Compound  Symmetry  Case  Method  Mean density of states in a window of roughly ±0.4 eV centred on E$_{F}$ [states/eV per atom]
CoCuSi$_{2}$  Pmc2$_{1}$  -  DFT (PBE)  0.311
NbMoS$_{4}$  P$\bar{6}$m2  arsenic-for-sulfur substitution (next to 3 Nb), substituted fraction x = 1/16  DFT (LDA)  0.408
SnGe  C2/m  silicon-for-germanium substitution, 5.56% Si-doped, under +4.5% (010) epitaxial strain  DFT (r2SCAN)  0.420
Nb2AlC MAX phase  P63/mmc  Si substituting for Al, 1 in 8  DFT (PBEsol)  0.360